First-principles data

the reaction NHN* → NH* + N* on Ru(10-15) by harmonic transition-state theory on r2SCAN+rVV10//rev-vdW-DF2 (remark: the same calculation in rev-vdW-DF2 missed its lab check on barriers) => log10 of the forward rate constant in s⁻¹ at 200 °C 10.0, log10 of the forward rate constant in s⁻¹ at 300 °C 10.5, log10 of the forward rate constant in s⁻¹ at 400 °C 10.9, lg(k_rev/s⁻¹) at 300 °C, site-normalised, unit coverages -1.4